At the HSE06 level, F<sub>O</sub>–V<sub>Si</sub> in low quartz (silica) (in its lowest form at each charge) (remark: it may have changed its form; not checked against measurements) shows a ΔE<sub>form</sub> (+2% biaxial strain, (001) plane, q = +1, E<sub>F</sub> at VBM) of 137 meV. At the HSE06 level, a Hf<sub>Zn</sub> center in zinc oxide (in its lowest form at each charge) (remark: it may have changed its form; not checked against measurements) shows a ΔE<sub>form</sub> (+2% biaxial strain, (001) plane, q = +2, E<sub>F</sub> at VBM) of -506 meV. At the HSE06 level, Mg<sub>Si</sub>–V<sub>N</sub> in β-silicon nitride (P6<sub>3</sub>/m) (in its lowest form at each charge) (remark: it may have changed its form; not checked against measurements) shows a ΔE<sub>form</sub> (+2% biaxial strain, (001) plane, q = +1, E<sub>F</sub> at VBM) of -826 meV. At the HSE06 level, F on O's site next to a vacancy of La in hexagonal La2O3 (P-3m1) (in its lowest form at each charge) (remark: the supercell may bias an open shell's anisotropy; a charge isn't stable at this strain; not checked against measurements) shows a ΔE<sub>form</sub> (+2% biaxial strain, (001) plane, q = -3, E<sub>F</sub> at VBM) of -558 meV.